crystal	space group	method	shear modulus [GPa]	Young's modulus [GPa]
Y4ZnSi3	Pmm2	r²SCAN	60	146
Tm2GaSi	P21/m	r²SCAN	65	156
Sm2SiO4Se	Pbcm	r²SCAN	63	160
Zn2Sn2Sb3As	C2	r²SCAN	29	72
Lu6CoBi2	P-62m	PBEsol	39	99
Y2PtGe	Amm2	r²SCAN	45	116
CaGeN	P4/nmm	r²SCAN	57	140
scheelite-type NaTcO4	I41/a	r²SCAN	16	41
MgAlH5	C2221	r2SCAN+rVV10	38	92
ZrNb3N4	Pm-3m	r²SCAN	145	377
L12 MnZn3	Pm-3m	r²SCAN	60	149
Sc3Ga5O12	Ia-3d	r²SCAN	86	223
antiperovskite Sc3PbB	-	r2SCAN+rVV10	74	172
Mg2Ga2Se2S3	P-3m1	r2SCAN+rVV10	25	62
Sc3P2S	Immm	r²SCAN	74	180
Ca2C	P4/mmm	r²SCAN	19	46
Fe11Co5	Pm-3m	r²SCAN	106	271
SrLa5Bi6	C2/m	r2SCAN+rVV10	23	60
BaSn3S4	Pm	r2SCAN+rVV10	23	57
Fe5Pd	P4/mmm	r²SCAN	45	124
Th7Ir3	P63mc	r²SCAN	28	74
Pb3GeO5	P21	r2SCAN+rVV10	27	66
Ni12Pt3Al	P4/mmm	r²SCAN	93	243
Mn5Co6As	Cmmm	r²SCAN	115	290